Calculated properties

| crystal | space group | functional | average electron effective mass [m₀] |
|---|---|---|---|
| C12H21NO | P-1 | r²SCAN+rVV10 | 3.60 |
| rhombohedral CaNa2GeCl6 | R3, no. 146 | r²SCAN+rVV10 | 2.50 |
| monoclinic ZnAcCsO3 | P21/m, no. 11 | r²SCAN | 0.43 |
| CoGaIO6 | P-31c | r²SCAN | 0.43 |
| NpSnCl6 | R-3 | r²SCAN+rVV10 | 5.00 |
| orthorhombic ZnK2SiO4 | Pca21, no. 29 | r²SCAN | 0.45 |
| monoclinic CdCuRbO2 | P2/c, no. 13 | r²SCAN | 0.92 |
| trigonal SnCdCaF6 | P312, no. 149 | r²SCAN | 0.78 |